Calculated properties

MoI$_4$/H$_2$/NH$_3$ thermal ALD of Mo$_2$N on Mo/N-terminated β-Mo$_2$N(001) (doses: 10 Pa for 2 s then 100 Pa for 10 s then 100 Pa for 10 s, with 5 s purges) was studied in a mean-field microkinetic model on optB88-vdW//rev-vdW-DF2 (worse than guessing on published processes) (remark: this model missed its lab check; the model lacks some of a nitride's states, so a lack of growth may be false; growth from the precursor alone may be false; saturation is unsure, as dense layers rebuild the surface; self-limited growth, off the film's composition), where its net Mo deposition per ALD cycle at 300 °C equals 3.6 atoms/nm² and its net N deposition per ALD cycle at 300 °C equals 3.6 atoms/nm².
an As dangling bond (backed by two Ga and one As) with O in place of the As near the interface of Al2O3 on As-terminated GaAs(001) (site in GaAs, distance to interface 2 = 1.2 Å, lower (001) face with As termination, next to Al$_2$O$_3$) was studied in TASK (remark: one site in one model; one charge is only metastable; the defect moves or rebonds away from this site; a nearby site is lower; a lower state of another sort isn't counted; includes a wider rearrangement of the stack; the same calculation in HSE06 missed its lab check), where its Fermi level position above the GaAs VBM where the stable charge state changes between +1 and 0 equals -0.06 eV.